formula	system	theory	remark	ΔE vs. wurtzite (B4) [meV per formula unit]
lithium and vanadium co-doped AlN, hexagonal BN-like polymorph with planarity enforced, 16.7% and 16.7% of cation sites respectively	no applied stress, one SQS realization with cell contents Al32Li8V8N48	DFT (r2SCAN)	not checked against measurements; a structure wasn't relaxed in its final electronic state; a structure has almost no gap, so the k-mesh may be too coarse; an electronic state is unsure; sensitive to the k-mesh or electronic state	39.1
cubic rocksalt (B1) AlN with 12.5% scandium substitution on the cation sublattice	no applied stress, one SQS realization with cell contents Al42Sc6N48	DFT (PBEsol)	the same calculation in r2SCAN+rVV10 missed its lab check	138.7
zb-AlN:Zn,Ti with Zn on 8.33% and Ti on 8.33% of cation sites	no applied stress, one SQS realization with cell contents Al40Zn4Ti4N48	DFT (r2SCAN)	not checked against measurements	28.4
cubic (zinc blende) GaN with 12.5 cation% substitutional Ca and compensating N vacancies (4.17% of N sites)	no applied stress, one SQS realization with cell contents Ga42Ca6N46	DFT (PBEsol)	not checked against measurements	37.0
h-BN-like GaN with 41.7% Y substitution on the cation sublattice, layers constrained to be planar	no applied stress, one SQS realization with cell contents Ga28Y20N48	DFT (r2SCAN)	not checked against measurements	183.6
magnesium and silicon co-doped GaN, hexagonal BN-like polymorph with planarity enforced, 16.7% and 16.7% of cation sites respectively	no applied stress, one SQS realization with cell contents Ga32Mg8Si8N48	DFT (PBEsol)	not checked against measurements	394.3
cubic (zinc blende) GaN with 6.25 cation% substitutional Ca and compensating N vacancies (2.08% of N sites)	no applied stress, one SQS realization with cell contents Ga45Ca3N47	DFT (LDA)	not checked against measurements	18.7
h-BN-like GaN with 16.7% B substitution on the cation sublattice, layers constrained to be planar	no applied stress, one SQS realization with cell contents Ga40B8N48	r2SCAN+rVV10	not checked against measurements	397.3
layered hexagonal (held flat) AlN with Ti on 4.17% of the cation sites and C on 4.17% of the anion sites	stress-free, one quasi-random Al46Ti2C2N46 cell	DFT (LDA)	not checked against measurements	156.7
zinc-blende GaN with charge-compensating vacancies on 4.17% of the cation sublattice and 4.17% of the N sublattice	variable-cell relaxation to zero stress, Ga46N46 supercell	DFT (PBEsol)	not checked against measurements	25.0
cubic rocksalt (B1) Al0.83Sc0.17N with 2.08% lutetium substitution on the cation sublattice	no applied stress, one SQS realization with cell contents Al39Sc8LuN48	DFT (PBEsol)	the same calculation in r2SCAN+rVV10 missed its lab check	125.4
cubic rocksalt (B1) AlN with 50% scandium substitution on the cation sublattice	no applied stress, one SQS realization with cell contents Al24Sc24N48	DFT (PBEsol)	the same calculation in r2SCAN+rVV10 missed its lab check	-171.3